First-principles data

Formula  Functional  Result
tetragonal HfO2(100) grown on tetragonal FeGa3(101)  r²SCAN+rVV10  shortest film–substrate distance 1.84 Å; interface dipole Δ -1.73 eV
P6/mmm TaB2(10-11) on F-43m AlP(110)  r²SCAN+rVV10  shortest film–substrate distance 1.97 Å; interface dipole Δ 0.02 eV
β-W(110) grown on monoclinic ZrS3(001)  r²SCAN+rVV10  shortest film–substrate distance 2.36 Å; interface dipole Δ 0.09 eV
face-centered cubic Ag(110) grown on cubic ZrO2(110)  r²SCAN+rVV10  shortest film–substrate distance 2.37 Å; interface dipole Δ 0.94 eV
P4/mmm SrNb4O6(001) on P-4m2 InGaAs2(001) [zincblende (100)]  r²SCAN+rVV10  shortest film–substrate distance 1.96 Å; interface dipole Δ -2.36 eV
tetragonal NbP(103) grown on rhombohedral MgTiO3(10-14)  r²SCAN+rVV10  shortest film–substrate distance 2.07 Å; interface dipole Δ 0.86 eV
hexagonal WC(10-10) grown on trigonal La2O2Se(01-11)  r²SCAN+rVV10  shortest film–substrate distance 1.45 Å; interface dipole Δ 1.97 eV
trigonal CaZn2P2(0001) grown on SiO2(001) (P41212)  r²SCAN+rVV10  shortest film–substrate distance 1.85 Å
rhombohedral Ti5Al2C3(0001) grown on tetragonal ZrO2(001)  r²SCAN+rVV10  shortest film–substrate distance 2.07 Å; interface dipole Δ 1.03 eV
tetragonal YSi2(001) grown on trigonal BaMg2P2(10-11)  r²SCAN+rVV10  shortest film–substrate distance 2.28 Å; interface dipole Δ 1.94 eV
orthorhombic Zr3AlN(021) grown on monoclinic HfS3(001)  r²SCAN+rVV10  shortest film–substrate distance 2.26 Å; interface dipole Δ -0.53 eV
tetragonal Nb5Se4(100) grown on cubic CdSe(110)  r²SCAN+rVV10  shortest film–substrate distance 2.69 Å; interface dipole Δ -0.44 eV